First-principles data

1. Ce4Pt3AuIn2 [Amm2]: HSE06 calculated Eg 0.0 eV
2. Rb2NaCrI6 [P-3m1]: HSE06 calculated Eg 2.0 eV
3. CrRuFe2 [P4/mmm], +2.4% uniaxial strain along [110]: LDA (remark: doubtful) calculated Eg 0.0 eV
4. CsGaCdCl6 [P312]: r2SCAN calculated Eg 4.2 eV